DFT results

interstitial C near the nitrided SiO₂/4H-SiC(112̄0) interface, in amorphous SiO₂, 5.3 Å from interface 2, coordinated by 1 O and 1 Si in charge state +2 and by 1 O and 2 Si in charge state -1 by HISS (remark: one site in one model; one charge is only metastable; includes a wider rearrangement of the stack; the same calculation in HSE06 missed its lab check) → E(0/-1) − E_V in terms of the 4H-SiC valence band edge 3.74 eV
C interstitial near the Al₂O₃/4H-SiC(0001) interface, 0.5 Å into a-Al₂O₃ from interface 2 (C-face 4H-SiC(0001̄)/Al₂O₃), coordinated by 1 C and 3 Si in charge state +2, by 2 Al, 1 C and 1 Si in charge state -4 by HSE06 (remark: one site in one model; a metastable level; includes a wider rearrangement of the stack; involves a charge that breaks a bond of the interface's own; not converged with the cell's size; this method missed its lab check) → E(0/-1) − E_V in terms of the 4H-SiC valence band edge 2.05 eV, 0/-1 defect level measured down from the conduction-band bottom of 4H-SiC 1.08 eV, (0/-1) charge transition level above the a-Al₂O₃ VBM 4.46 eV, separation between the amorphous Al₂O₃ conduction-band edge and the 0/-1 trap level, E_C − E_t 0.98 eV, E(-1/-2) − E_V in terms of the 4H-SiC valence band edge 0.93 eV, -1/-2 defect level measured down from the conduction-band bottom of 4H-SiC 2.21 eV